Fm-3m Pt(111)/F-43m GaSb(111)B interface, fit 4 by r²SCAN+rVV10 (remark: this method failed a lab check: work of separation) -> work of separation per unit area 3.21 J/m^2
Fm-3m Li2O(111) on Pnma SrZnO2(100), fit 2 by r²SCAN+rVV10 -> work of separation per unit area 1.21 J/m^2, d_min (film–substrate) 1.85 Å, interface dipole Δ -0.225 eV
F-43m InP(110)/F-43m CdSe(110) interface by r²SCAN+rVV10 -> work of separation per unit area 1.25 J/m^2, d_min (film–substrate) 2.53 Å, interface dipole Δ -0.115 eV
Fm-3m NaBr(100)/Fm-3m LaN(100) interface by r²SCAN+rVV10 -> work of separation per unit area 0.321 J/m^2, d_min (film–substrate) 2.78 Å, interface dipole Δ -0.0264 eV
Fm-3m CaF2(111)/F-43m AlAs(111)B interface, fit 3 by r²SCAN+rVV10 -> work of separation per unit area 0.822 J/m^2, d_min (film–substrate) 1.81 Å, interface dipole Δ -2.16 eV
P-3m1 MgBr2(0001)/F-43m AlP(110) interface by r²SCAN+rVV10 -> work of separation per unit area 0.164 J/m^2, d_min (film–substrate) 3.59 Å, interface dipole Δ -0.128 eV
Fm-3m PrH2(111)/F-43m GaSb(110) interface by r²SCAN+rVV10 (remark: this method failed a lab check: work of separation) -> work of separation per unit area 1.17 J/m^2
Pm-3m MgPd(100)/I4/mcm Co2B(101) interface by r²SCAN+rVV10 -> work of separation per unit area 3.79 J/m^2, d_min (film–substrate) 2.07 Å, contact potential difference Φ(film) − Φ(substrate) -0.248 eV
I41/amd Mo2N(001)/Fm-3m SrS(100) interface, fit 2 by r²SCAN+rVV10 (remark: this method failed a lab check: work of separation) -> work of separation per unit area 0.931 J/m^2
Pm-3n W(110)/Pm-3n Nb3Pt(110) interface, fit 3 by r²SCAN+rVV10 -> work of separation per unit area 7.30 J/m^2, d_min (film–substrate) 2.56 Å, contact potential difference Φ(film) − Φ(substrate) 0.601 eV
P63mc AlN(0001)A on R-3m NiBr2(0001) by r²SCAN+rVV10 -> work of separation per unit area 0.446 J/m^2, d_min (film–substrate) 2.70 Å, interface dipole Δ -0.863 eV
Fd-3m LaRu2(110) on C2/m SrBi2O4(100) by r²SCAN+rVV10 (remark: this method failed a lab check: work of separation) -> work of separation per unit area 1.49 J/m^2